Crystal	Symmetry	Case	Functional	Magnetic moment [μB per atom]
Zr3VSe8	#166	2D form, thickness 1 layer	vdW-DF	0.1